Computed values

| Compound | Symmetry | System | Functional | Remark | Result |
|---|---|---|---|---|---|
| m-HfO₂ | - | complex of a substitutional W impurity at the Hf site and the O self-interstitial | HSE06 | W_Hf–O_i(+2) is lower with its parts further apart | metastable transition level ε(3+/2+) measured from the VBM 0.59 eV; metastable transition level ε(3+/2+) measured down from the CBM 5.13 eV; metastable transition level ε(2+/+) measured from the VBM 2.07 eV; metastable transition level ε(2+/+) measured down from the CBM 3.65 eV |
| NiPt6In | P4/mmm | - | r2SCAN | - | mean Bader effective charge Q_B of Ni 0.62 e; mean Bader effective charge Q_B of Pt -0.29 e; mean Bader effective charge Q_B of In 1.15 e |